PbMn2Br6 (C2/m) was studied in TASK (remark: doubtful), where its hole mass (harmonic mean over directions) equals 4.401 m_e.

Bi on the Mn site in full-Heusler MnCo2Al (substituted fraction x = 1/8) was studied in MACE-MPA-0 (machine-learned potential), where its substitution energy equals 2.55 eV.